Yb4OCl6 [P63mc] was studied in r2SCAN, where its effective e33 along the optimum direction equals 0.11 C/m², its max. longitudinal piezo coefficient d equals 2.1 pC/N, its largest shear piezoelectric strain coefficient equals 3.0 pC/N, its magnitude of the piezoelectric charge constant under hydrostatic pressure equals 0.3 pC/N, its maximum longitudinal piezoelectric voltage coefficient equals 24.9 mV m/N and its maximum piezoelectric coupling k² for the thickness mode equals 0.2 %.